Simulation summary

crystal & space group & system & measured & theory & remark & result \\
\hline
SrAs$_3$ & C2/m & - & - & MACE-MPA-0 (machine-learned potential) & - & lowest q = 0 optical phonon frequency ν$_{opt}$ (minus sign if imaginary) 44.67 1/cm \\
MnAu$_5$ & Cmmm & - & - & DFT-PBEsol & - & mean atomic volume 17 A^3/atom \\
chalcopyrite-type ZnSiP$_2$ & - & under an applied pressure of 5 GPa & ZnSiP2 (I-42d) at ambient pressure: smallest direct gap = 2.96 eV (298 K) & DFT-r2SCAN & - & calculated E$_g$ (direct) 1.442 eV \\
Hf$_2$SnSiO$_8$ & Cmm2 & - & - & mBJ & - & calculated band gap 4.6 eV \\
CsCl-type NiMn & - & [110] axis strained uniaxially by +1.6% & - & DFT-HSE06 & without LO-TO splitting & highest phonon wavenumber at q = 0 (without LO–TO splitting) 260 1/cm \\
MgCd$_6$O$_7$ & Imm2 & - & - & TM & - & calculated band gap 0.0 eV \\
PrSeF & P4/nmm & - & - & DFT-PBEsol & - & ΔE$_f$ -2.8 eV/atom \\
GeSi$_2$C$_2$Sn & P3m1 & +5.4% shear deformation between [1-100] and [11-20] & - & DFT (LDA) & - & N(E) within ~0.2 eV of E$_F$ 0.142 states/eV per atom \\